Simulation summary

Compound, Space group, Theory, Result, lab value
YSnGe, Cmcm, DFT-r2SCAN, density 6.50 g/cm³; energy above competing phases -12 meV/atom; cohesive energy 4.43 eV/atom; states at Fermi level 0.40 per eV per atom, -
NaGaGe2O6 pyroxene, -, r2SCAN+rVV10, density 4.94 g/cm³; energy above competing phases -13 meV/atom; cohesive energy 4.94 eV/atom, -
LaBO3, R-3c, DFT-r2SCAN, density 4.69 g/cm³; cohesive energy 7.00 eV/atom, "LaBO3 (high-temperature monoclinic, P21/m): density 5.12 g/cm³ (X-ray density)"
RaPr2W2O10, Ccce, DFT-r2SCAN, density 7.34 g/cm³; energy above competing phases 53 meV/atom, -
Fe7CdN2, P4/mmm, DFT-r2SCAN, density 7.67 g/cm³; energy above competing phases 60 meV/atom; cohesive energy 4.34 eV/atom; states at Fermi level 0.52 per eV per atom, -
C3H2S3, P1, rev-vdW-DF2, density 1.74 g/cm³; energy above competing phases 216 meV/atom, -
MgCrSiO4, Imma, r2SCAN+U, density 4.02 g/cm³; energy above competing phases 136 meV/atom, -
Ni2FeAl, Fm-3m, DFT-r2SCAN, density 7.17 g/cm³; energy above competing phases 47 meV/atom; cohesive energy 4.74 eV/atom; states at Fermi level 0.96 per eV per atom, -